First-principles data

Crystal & Space group & Case & Theory & Remark & Result & experimental value \\
\hline
orthorhombic GaCuRhMg & Pmmm & - & DFT-PBEsol & - & average DOS within approximately ±0.2 eV of the Fermi level 0.464 states/eV per atom; average Fermi velocity 5.603 10⁵ m/s; unscreened plasma energy averaged over polarisation directions 6.222 eV; directionally averaged resistivity–mean free path product 8.839 10⁻¹⁶ Ω m² & - \\
orthorhombic SnMgAs$_2$ & Pna2$_1$ & - & r²SCAN+D3(BJ) & without LO-TO splitting & highest-frequency Γ mode without LO–TO splitting 296 cm^-1 & - \\
PdAl2 & Fm-3m & - & DFT-PBEsol & - & bulk modulus B 119 GPa & - \\
orthorhombic ZnBeS$_2$ & Pmn2$_1$ & - & PET-OMat-S+D3(BJ) (machine-learned potential) & - & bulk modulus B 86 GPa & - \\
wadsleyite-type Zn$_2$SiO$_4$ & - & - & DFT-HSE06 & - & calculated VBM–CBM gap 4.22 eV & Zn2SiO4 (willemite, R-3): band gap = 5.4 eV \\
tetragonal Al$_3$Rh$_2$Mn & P4/mmm & -1.5% biaxial strain parallel to (001) & HISS & - & calculated VBM–CBM gap 0.00 eV & - \\
rock-salt MgSe & Fm-3m & - & GW (G₀W₀@LDA) & - & calculated minimum direct band gap 3.548 eV & MgSe (zinc blende, F-43m): band gap = 4.05 eV (300 K) \\
triclinic Ni$_3$Pt$_3$Co$_3$W$_2$Mn & P-1 & - & DFT-r2SCAN & - & average DOS within approximately ±0.4 eV of the Fermi level 0.770 states/eV per atom; DOS spin polarization near E$_F$ 5.90 %; highest phonon frequency at q = 0 for the cell used in the calculation 268.8 cm^-1; maximum local spin moment 3.955 μB; excess enthalpy over a mechanical mixture of Pmmm MnCoPtNi and Pmmm WCoPtNi -52.48 meV/atom & - \\